DFT results

RuNiZr₂Sb₂ (I4̄2d, No. 122)
functional: r2SCAN meta-GGA
calculated Eg^dir (with SOC): 0.90 eV